Computed values

[PBEsol] tetragonal Ta₄Nb [I4/mmm], at the lattice parameters of NbW₄: calculated energy band gap = 0.0 eV
[HSE06] monoclinic CdZn₂HgSSe₃ [Cm]: calculated energy band gap = 1.3 eV
[HSE06] tetragonal SnZn₂GeP₄ [I4̄]: calculated energy band gap = 1.9 eV
[PBEsol] In3Ga2As2P3 [R3m]: min. optical phonon freq. at Γ (imag. as negative) = 34.86 cm⁻¹